First-principles data

trigonal PdPtTeO6 in P-31c by DFT-r2SCAN -> 5p orbital population per Te atom (occupied states) 1.3, normalized first moment of the occupied Te 5p projected density of states about the VBM -6.45 eV, 2p orbital population per O atom (occupied states) 4.9, normalized first moment of the occupied O 2p projected density of states about the VBM -3.87 eV
monoclinic La3Rh2Ga3 in C2/m by DFT-r2SCAN -> 5d orbital population per La atom (occupied states) 2.1, band center ε_5d − EF of occupied La states -2.36 eV, 4f orbital population per La atom (occupied states) 0.2, band center ε_4f − EF of occupied La states -1.77 eV, 4d orbital population per Rh atom (occupied states) 8.3, band center ε_4d − EF of occupied Rh states -2.85 eV
orthorhombic Sc3HfAs4 in Cmmm by DFT-r2SCAN -> optical absorption per unit volume of a small spherical particle in water between 400 and 700 nm 12 μm²/μm³, optical absorption per unit volume of a small spherical particle in water between 700 and 1350 nm 8.0 μm²/μm³
Tl2CeI6 in R-3 by r2SCAN+rVV10 -> single-crystal elastic constant C15 1.6 GPa